Calculated properties

Ag2AlBTeSe3 (space group P1) / PET-OMAD-S (machine-learned potential) / formation energy -0.23 eV per atom
CaYGe2 (space group Amm2) / DFT-PBEsol / VRH Poisson's ratio 0.214 / isotropic aggregate V_P 5.159 km s⁻¹ / S-wave velocity of the polycrystalline material 3.113 km s⁻¹ / Debye temperature from elastic wave velocities 361.5 K
ordered Ge0.25Si0.75 (space group P-4m2) / DFT-PBEsol / min. optical phonon freq. at Γ (imag. as negative) 116.0 cm-1 / mean κ_lat (T = 300 K) 72.24 W/m·K / phonon thermal conductivity κ_ph in the plane normal to c at 300 K 75.98 W/m·K / mean phonon thermal conductivity κ_ph at 300 K, excluding phonon-isotope scattering 79.53 W/m·K [experiment: Ge0.25Si0.75 (alloy, amorphous): thermal conductivity 0.76 W/(m K) (298 K, sputtered film, out-of-plane), thermal conductivity 0.76 W/(m K) (298 K, cross-plane, sputtered film)]
Ti2GaGe3 (space group Amm2), +2.4% biaxial strain in the (001) plane / DFT-PBEsol / min. optical phonon freq. at Γ (imag. as negative) 97.02 cm-1
Sc3ZnN (space group P63/m) / DFT-PBEsol / electronic density of states near the Fermi level (within about 0.2 eV) 0.502 states/eV per atom / isotropic shear modulus μ (Hill approximation) 33.54 GPa / modulus of elasticity (Hill average) 88.91 GPa / c11 168.8 GPa / c12 58.35 GPa / c13 30.39 GPa
Rb2PoCl6 (space group I4/m) / DFT (LDA) / formation energy -1.53 eV per atom
GeAs2Te4 (space group R-3m), +2.4% biaxial strain in the (0001) plane / GW (G0W0@r²SCAN) (remark: doubtful) / calculated band-gap energy 0.27 eV
MoCu (space group P4/mmm), on the lattice of MoIr / DFT-HSE06 / electronic density of states near the Fermi level (within about 0.2 eV) 0.540 states/eV per atom / mean carrier speed at the Fermi energy 6.881 10⁵ m/s